Simulation summary

Q: What does PBE0 give for Al$_3$B$_2$As$_5$ in Imm2 (-1.5% biaxial strain in the (100) plane)?
A: The calculated smallest direct gap is 2.175 eV.

Q: What does rVV10 give for RhBiCl$_6$ in C2 (on the lattice of BiRhBr6)?
A: The calculated smallest direct gap is 1.389 eV.

Task: estimate the HISS+SOC result for Cs4ZnP2 in R-3m ((0001) biaxial strain, ε = +0.8%).
Answer: calculated smallest direct gap 1.937 eV

Task: estimate the MS2 result for Mg2Zn3O5 in I-4m2.
Answer: calculated smallest direct gap 1.442 eV
In experiments on Zn0.6Mg0.4O (alloy, wurtzite, P63mc), the optical gap is 4.35 eV (film, 298 K, approximate, excitonic absorption edge, barrier layers, optical transmittance).